Calculated properties

Compound	Method	Length of the breaking C-F bond in the transition state [angstrom]	ν_imag of the transition state (magnitude, slab frozen) [1/cm]	Bader charge on the adsorbate in the transition state (net) [e]	ΔE_ZPE‡ for the forward reaction [eV]
CF2O(ads) → CFO(ads) + F(ads) on the Cu(111) surface	rev-vdW-DF2	1.69	210	-0.96	-0.08